Computed values

- Ta2Nb3N5 (R-3m): PET-OMat-S (machine-learned potential) formation energy per atom -0.92 eV per atom
- Hg2Mn2N (Cmmm): TPSS average volume per atom 17.4 Å^3/atom
- Li2 Nb1 O6 Ta1 (R3, no. 146), +2.4% (0001) biaxial strain: r²SCAN computed bandgap energy 3.95 eV
- Ge1 Pd2 (P6$_{3}$/mmc, no. 194), under 12 GPa pressure: PBE relative volume variation -6.552 %
- Cl4 Fe1 K1 (P2$_{1}$/c, no. 14), ferromagnetic: PBEsol highest spin moment of any atom 3.725 Bohr magnetons
- Br2 Cd1, freestanding sheet: PBE0@PBE computed bandgap energy 5.28 eV
- S4 Sb3 (P6$_{3}$/m, no. 176): PBE electronic DOS in a window of about ±0.4 eV centered on the Fermi energy 0.371 states/eV per atom
- As2 Ba1 Co1 Fe1 (I$\bar{4}$m2, no. 119): MACE-MPA-0 (machine-learned potential) average volume per atom 19.8 Å^3/atom
- Fe1 Ir1 Ni2 (Pmm2, no. 25), under 12 GPa pressure: PW91 electronic DOS in a window of about ±0.2 eV centered on the Fermi energy 1.281 states/eV per atom, spin polarization near the Fermi level -9.97 %, highest spin moment of any atom 2.628 Bohr magnetons
- Fe1 Te2 Zn1 (P$\bar{4}$m2, no. 115): rev-vdW-DF2 (remark: doubtful) electronic DOS in a window of about ±0.4 eV centered on the Fermi energy 0.809 states/eV per atom
- Al1 Ga1 P2 (P3m1, no. 156): GFN1-xTB (tight binding) average volume per atom 21.9 Å^3/atom
- Hf1 O7 Ti1 Y2 (Cm, no. 8), (100) biaxial strain, ε$_{∥}$ = +1%, ε$_{⊥}$ = 0: PBE (remark: doubtful: the k-points may have missed a band edge, or a crossing of bands) CBM effective mass 4.77 mₑ
- C2 N2 S2 Sr1 (C2/c, no. 15), -3% (001) biaxial strain: PBEsol (remark: doubtful) CBM effective mass 1.36 mₑ
- Al1 As2 Nb1 Tl1 (P$\bar{4}$m2, no. 115): PET-OMat-S (machine-learned potential) C$_{11}$ 42.51 GPa, C$_{12}$ 55.47 GPa, C$_{13}$ 18.20 GPa, C$_{33}$ 52.26 GPa, C$_{44}$ -2.22 GPa
- In2 La1 O6 Sb1 (P$\bar{3}$m1, no. 164), under 1.5 GPa pressure: PBEsol average volume per atom 14.9 Å^3/atom
- Mo1 W1 (Cmmm, no. 65), +3% (010) biaxial strain: CHGNet 0.3.0 (machine-learned potential) lowest zone-center optical phonon frequency (negative if imaginary) 59.84 1/cm
- Ag3 Br1 Cl2 (P$\bar{6}$m2, no. 187): PBE+D3(BJ) average volume per atom 22.0 Å^3/atom
- Al2 La1 O6 Sc1 (P4/nbm, no. 125): r²SCAN directionally averaged hole effective mass (harmonic mean) 2.020 mₑ
- Gd1 Hg1 Pt1 Zn1 (F$\bar{4}$3m, no. 216): PET-OMat-S (machine-learned potential) lowest zone-center optical phonon frequency (negative if imaginary) 36.42 1/cm
- Bi1 Mn2 Sb1 (P$\bar{6}$m2, no. 187): PBE net spin moment 1.70 μB per atom
- N8 Ti7 Zr1 (P2/m, no. 10): PBEsol unit-cell parameter a 5.212 angstrom, unit-cell edge length b 3.007 angstrom, lattice parameter c 9.987 angstrom, volumetric mass density 5.798 g cm⁻³, average nearest-neighbor distance ⟨d$_{NN}$⟩ 2.102 angstrom, ∠(a, c) of the conventional cell 99.95 °
- KAgTe (P4/nmm), +1% uniaxial strain along [100]: PBEsol lattice parameter c 7.841 angstrom, volumetric mass density 5.167 g cm⁻³, average nearest-neighbor distance ⟨d$_{NN}$⟩ 3.081 angstrom, min. Te–1NN distance 2.882 angstrom, d$_{max}$ from Te to its first coordination shell 2.899 angstrom, average Poisson strain -0.231 %
- In2AlN3 (Imm2), -2.4% uniaxial strain along [001]: LDA computed bandgap energy 0.64 eV
- Cd1 Mg3 O8 Zn4 (Pm, no. 6): MACE-MPA-0+D3(BJ) (machine-learned potential) lowest zone-center optical phonon frequency (negative if imaginary) 57.04 1/cm
- La1 Na1 O6 Zr2 (P4/mmm, no. 123): PBEsol average volume per atom 13.8 Å^3/atom
- simple cubic Bi: PBEsol electronic DOS in a window of about ±0.2 eV centered on the Fermi energy 0.534 states/eV per atom, average v$_{F}$ 17.20 10⁵ m/s
- Mo1 O6 W1, freestanding sheet, under an in-plane biaxial strain of -1.5%: HSE06 (remark: doubtful) E$_{vac}$ − E$_{CBM}$ 7.87 eV
- Ge1 Pb4 Se1 Te4 (R3m, no. 160), +0.8% (0001) biaxial strain: GFN1-xTB (tight binding) average volume per atom 28.8 Å^3/atom
- Ba2RuTaO6 (P4/mmm): AM05 formation energy per atom -2.57 eV per atom
- InAlO3 (R32), +0.8% biaxial strain in the (11-20) plane: HSE06@PBE computed bandgap energy 4.09 eV
- As3 Mo1 Ta1 W1 (P$\bar{6}$m2, no. 187), using the TaWMoP$_{3}$ cell parameters: r²SCAN+SOC electronic DOS in a window of about ±0.4 eV centered on the Fermi energy 0.387 states/eV per atom
- B1 P2 Sb1 (P3m1, no. 156), under 1.5 GPa pressure: rev-vdW-DF2 relative volume variation -5.024 %